DFT results

Task: estimate the DFT-HSE06 result for the V<sub>Mg</sub><sup>0</sup> defect in AgMgSn (space group I4/mmm, #139) (30-atom cell, chemical potentials of the pure elements) (remark: doubtful: it includes the strain energy of another functional's geometry).
Answer: energy of formation 0.85 eV

Q: What does DFT-PBEsol give for N<sub>6</sub>TiY<sub>5</sub> (space group C2/m, #12)?
A: The density of states within about 0.4 eV of the Fermi energy is 0.155 states/eV per atom, the G<sub>VRH</sub> is 136.4 GPa, the Young's modulus (Voigt–Reuss–Hill average) is 328.5 GPa, the isotropic Poisson ratio (VRH) is 0.204, the longitudinal wave velocity of the polycrystalline aggregate is 7.825 km s⁻¹ and the transverse sound velocity v<sub>t</sub> of the polycrystalline aggregate is 4.771 km s⁻¹.

Task: estimate the TM result for Tb2O3 (space group P-3m1).
Answer: magnetization M 2.40 Bohr magnetons per atom

Q: What does SevenNet-0 (machine-learned potential) give for GeHfO<sub>3</sub> (space group R3m, #160)?
A: The bulk modulus B is 110 GPa.

Q: What does PBEsol+D3 give for the V<sub>Al</sub><sup>0</sup> defect (site 2 of 2) in Al<sub>3</sub>Ga<sub>2</sub>N<sub>5</sub> (space group C2/m, #12) (40-atom cell, chemical potentials of the pure elements) (remark: doubtful: it includes the strain energy of another functional's geometry)?
A: The energy of formation is 7.67 eV.

Task: estimate the DFT-PBEsol result for a (110) film of TaPt5 (about 14 Å thick ({311} on the underlying cubic axes), with Ni for the outermost Pt).
Answer: average nearest-neighbor distance 2.602 Å, height difference Δz between the highest and lowest atoms 12.38 Å and nearest-neighbour distance from a substitution site to the rest of the slab 2.462 Å

Q: What does HSE03 give for Ga substituting for V (next to 6 Se) in Hf3V2Se9Te (space group P3m1) (1 in 6)?
A: The cell spin magnetic moment is 5.059 Bohr magnetons and the highest spin moment of any atom is 1.776 Bohr magnetons.

Q: What does HSE06+D3(BJ) give for NbRhSe<sub>2</sub>Te<sub>2</sub> (space group Pm, #6)?
A: The density of states within about 0.2 eV of the Fermi energy is 0.078 states/eV per atom.

Task: estimate the DFT-HSE06 result for MnO<sub>8</sub>V<sub>2</sub>W (space group Cmmm, #65).
Answer: magnetization M 0.58 Bohr magnetons per atom

Q: What does DFT-r2SCAN give for the (010) AlO<sub>4</sub>W surface (space group P2<sub>1</sub>/c, #14) (4.5-Å-thick slab)?
A: The E<sub>vac</sub> − E<sub>F</sub> is 4.69 eV.

Task: estimate the DFT-PBEsol result for BiInMn<sub>2</sub>O<sub>6</sub> (space group R3, #146).
Answer: computed HOMO-LUMO energy gap ΔE<sub>HL</sub> 0.000 eV

Q: What does DFT-r2SCAN give for the Al<sub>Hg</sub> defect in a sheet of HgI<sub>2</sub> (1 out of 8) (remark: doubtful)?
A: The E<sub>vac</sub> − E<sub>F</sub> is 4.80 eV.

Task: estimate the DFT-PBEsol result for Cd<sub>2</sub>P<sub>3</sub>Sr<sub>2</sub> (space group C2/m, #12).
Answer: enthalpy of formation -0.74 eV per atom

Q: What does MS-B86bl give for In<sub>5</sub>Sn<sub>2</sub> (space group C2/m, #12) (remark: doubtful: it includes the strain energy of another functional's geometry)?
A: The enthalpy of formation is 0.01 eV per atom.

Task: estimate the DFT (LDA) result for the Sn<sub>Bi</sub> defect in BiGaO<sub>3</sub> (space group Pmc2<sub>1</sub>, #26) (1 out of 6).
Answer: cell spin magnetic moment 1 Bohr magnetons and highest spin moment of any atom 0.582 Bohr magnetons

Q: What does PET-OMat-S (machine-learned potential) give for the (100) Ag<sub>2</sub>BaS<sub>2</sub>SiTe<sub>2</sub> surface (space group C2, #5) (14.2-Å-thick slab) (remark: doubtful: the cells may differ in a second way, such as a distortion that only some of them made, so their differences needn't come from the stated change)?
A: The surface formation energy is 0.12 J/m2.

Task: estimate the r2SCAN+rVV10 result for Cu substituting for Mn in MnBiVO5 (space group P1) (1 in 4).
Answer: cell spin magnetic moment 4 Bohr magnetons and highest spin moment of any atom 4.278 Bohr magnetons

Q: What does DFT-HSE06 give for Br<sub>4</sub>Cl<sub>2</sub>RuTl<sub>2</sub> (space group C2/m, #12)?
A: The highest spin moment of any atom is 1.519 Bohr magnetons.

Q: What does HSE12 give for a neutral Ti vacancy (site 1 of 2) in Ti4C2PSe (space group P-6m2) (32-atom cell)?
A: The density of states within about 0.4 eV of the Fermi energy is 0.293 states/eV per atom.

Q: What does DFT-r2SCAN give for C<sub>2</sub>Hf<sub>3</sub>N<sub>2</sub>Zr<sub>5</sub> (space group C2, #5)?
A: The density of states within about 0.4 eV of the Fermi energy is 0.457 states/eV per atom and the energy of mixing ΔE<sub>mix</sub> (reference states: Zr<sub>4</sub>CN and Hf<sub>4</sub>CN, both in space group I-4m2) is -1.604 meV atom⁻¹.

Task: estimate the WC result for the Zn<sub>Al</sub> defect in AlCrCu (space group P4/nmm, #129) (1 out of 8).
Answer: density of states within about 0.4 eV of the Fermi energy 0.467 states/eV per atom

Q: What does DFT-PBEsol give for As<sub>3</sub>CoMn<sub>3</sub>Ru<sub>2</sub> (space group Amm2, #38)?
A: The volume is 13.6 A^3/atom.

Task: estimate the DFT-r2SCAN result for the (11-20) delta-Al<sub>3</sub>Pd<sub>2</sub> surface (6.3-Å-thick slab).
Answer: E<sub>vac</sub> − E<sub>F</sub> 4.66 eV

Task: estimate the DFT-r2SCAN result for the I<sub>Te</sub> defect in OTeZr (space group P4/nmm, #129) (1 out of 8) (remark: doubtful).
Answer: computed widest gap in the density of states around E<sub>F</sub> 0.930 eV